Calculated properties

With PBEsol, we obtain for FeCoNi (space group P3m1) (shear strain of +3.6% between the [0001] and [1-100] directions) a DOS within ~0.2 eV of EF of 1.215 states/eV per atom, a mean magnitude of the group velocity on the Fermi surface of 2.455 10⁵ m/s, a spin polarization near the Fermi level of -70.30 % and a maximum site-projected spin moment of 2.511 Bohr magnetons.